* S diffusion along the coincidence interface between Cu (111) and the Ta-terminated (0001) face of WC-type TaN, matched at 4:3 surface cells, rotated by 30°, TaN strained by -0.6% and -0.6%: RPBE (remark: the same calculation in r2SCAN missed its lab check; an idealized interface) energy of the substitutional S above the most stable state of S there 0.00 eV, energy of the pair of substitutional S and a vacancy on Cu sites above the most stable state of S there 0.03 eV
* S diffusion along the Σ11 (332)[1-10] symmetric tilt grain boundary in fcc Cu: r2SCAN (remark: this method missed its lab check) energy of the substitutional S above the most stable state of S there 0.01 eV, energy of the pair of substitutional S and a vacancy on Cu sites above the most stable state of S there 0.26 eV, energy of the S interstitial or interstitialcy above the most stable state of S there 0.00 eV